First-principles data

HfIr2Zn (Fm-3m, cubic), neutral zinc vacancy defect, 32-atom cell, from the pure elements / HSE06 (remark: doubtful: it includes the strain energy of another functional's geometry) / energy of formation 2.84 eV
Rh3NiGa2 (P4/mmm, tetragonal), (110)-oriented surface, 6.3 Å film / HSE06 (remark: doubtful: it includes the strain energy of another functional's geometry) / surface energy per unit area 1.63 J/m2
Co7Pt6 (R-3m), (10-11) surface, 12.1 Å film / r²SCAN / avg. NN distance r_NN 2.468 Å / extent of the slab's atomic coordinates along the surface normal 11.41 Å / minimum atomic pair distance r_min 2.298 Å
Rb2AgNbS4 (Fddd), (010) surface, 16.9 Å film / HSE06 / CBM depth below vacuum 2.93 eV
SrInClBr2 (P21/m) / HSE06 / minimum atomic pair distance r_min 2.953 Å
HfRh6Si4 (P-6m2, hexagonal), ruthenium substitutional on rhodium (5-fold site), 1 in 18 / LDA (remark: doubtful: it includes the strain energy of another functional's geometry) / energy of substitution 0.62 eV
Co2AlGe2 (P-3m1, trigonal), (0001)-oriented surface, 14.1 Å film / r²SCAN / workfunction 4.91 eV
hexagonal perovskite Ba5Ta4O15, scandium substitutional on barium (site 1 of 3), 1 in 5 / SevenNet-0 (machine-learned potential) / energy of substitution 1.28 eV